Simulation summary

According to DFT-r2SCAN, Zr8OsRu in P-1 (-0.8% uniaxial strain along [001]) has a volume of 20.7 A^3/atom. At the DFT-PBEsol level, CaGa4O7 in C2/c (+4.5% shear strain between [100] and [010]) shows a strain-induced change in total energy of 1.751 meV per atom and a stress in shear of 0.919 GPa. At the DFT-HSE06 level, ZrTaW2C4 in C2/m (remark: doubtful: it includes the strain energy of another functional's geometry) shows an E_form of -0.37 eV atom⁻¹. At the DFT-r2SCAN level, TiIrCuIn in F-43m (biaxially strained by -1.6% in the (111) plane) shows a calculated band gap Eg of 0.00 eV. At the DFT-HSE06 level, FePt2 in I41/amd (spin polarisation off) shows a calculated band gap Eg of 0.00 eV. At the DFT-PBEsol level, Zr4VGe3 in I4/mcm shows a near-Fermi-level density of states (DOS, window half-width ≈ 0.4 eV) of 0.724 states/eV per atom. According to DFT-PBEsol, Ge3SnSe2Te2 in P4mm has a volume of 25.2 A^3/atom. According to DFT-PBEsol, KGdRu2O6 in P4/mmm has a near-Fermi-level density of states (DOS, window half-width ≈ 0.2 eV) of 0.660 states/eV per atom and a spin polarization near EF of 7.30 %. According to N12, Cu4Ga in I4/m has a near-Fermi-level density of states (DOS, window half-width ≈ 0.2 eV) of 0.284 states/eV per atom. At the DFT-r2SCAN level, Cr3Hf2Ta3C8 in P2/m shows a near-Fermi-level density of states (DOS, window half-width ≈ 0.4 eV) of 0.285 states/eV per atom, a spin polarization near EF of 38.59 % and a maximum spin magnetic moment on a single atom of 2.351 μB. At the DFT-r2SCAN level, Ta5Ga6 in Cmmm (at 20 GPa) shows a near-Fermi-level density of states (DOS, window half-width ≈ 0.4 eV) of 0.375 states/eV per atom. At the r2SCAN+rVV10 level, ZrSnS2Te2 in P-3m1 shows a unit cell dimension a of 3.870 angstrom, a unit cell dimension c of 12.85 angstrom, a mass per unit volume of 5.273 g cm⁻³ and a mean nearest-neighbour (NN) spacing of 2.755 angstrom.